According to DFT-HSE06, the Ga–vacancy complex (Ga(Hf)–V(O)) in ZrHfO₄ in Pc (polar orthorhombic phase, Hf and Zr in alternate (001) planes, charge -2, spin 1/2, on the O site with 2 Hf and 1 Zr at a mean 2.11 Å, about C1 symmetry, nucleus: O with 2 Zr at 2.10 to 2.15 Å and 1 Hf at 2.14 Å, 4.08 Å from the atom with the most spin) has an isotropic part of the ¹⁷O hyperfine tensor of -13.3 MHz, a ¹⁷O dipolar hyperfine coupling T (A∥ = a_iso + 2T) of -1.74 MHz, an eQV_zz/h at the ¹⁷O nucleus of -1.26 MHz, an electric field gradient asymmetry parameter of 0.65, a site spin magnetisation (Voronoi-cell integration) of 0.014 electrons and an atomic s spin population ρs (PAW sphere) of 0.001 electrons.